DFT results

With GGA-PBEsol, we obtain for Mg2Pd intermetallic in I4/mcm, no. 140 a room-temperature resistivity of 7 μΩ-cm.
With r²SCAN, we obtain for LaReSi in P4/nmm a room-temperature resistivity of 69 μΩ-cm.
With r²SCAN, we obtain for Ti2ZnAl3 in Cmmm a room-temperature resistivity of 17 μΩ-cm.
Calculations on scandium iridium antimonide (ScIrSb) in F-43m, no. 216 with r²SCAN yield a room-temperature resistivity of 29 μΩ-cm.
With r²SCAN, we obtain for lanthanum iridium silicide (LaIr2Si2) in I4/mmm, no. 139 a room-temperature resistivity of 16 μΩ-cm.
With GGA-PBEsol, we obtain for indium tantalum selenide (In2TaSe2) in R3m, no. 160 a room-temperature resistivity of 39 μΩ-cm.
With GGA-PBEsol, we obtain for scandium hafnium carbide (ScHfC2) in R-3m, no. 166 a room-temperature resistivity of 8 μΩ-cm.
Calculations on Zr2SnC MAX phase in P63/mmc, no. 194 with GGA-PBEsol yield a room-temperature resistivity of 17 μΩ-cm.
With r²SCAN, we obtain for MgIr2Al intermetallic in P4/mmm, no. 123 a room-temperature resistivity of 2 μΩ-cm.
With r²SCAN, we obtain for thorium nickel hydride (ThNi2H2) in P6/mmm, no. 191 a room-temperature resistivity of 18 μΩ-cm.
Calculations on SrGeH in Cmcm, no. 63 with r²SCAN yield a room-temperature resistivity of 45 μΩ-cm.
With r²SCAN, we obtain for LiPt2Be intermetallic in P4/mmm, no. 123 a room-temperature resistivity of 3 μΩ-cm.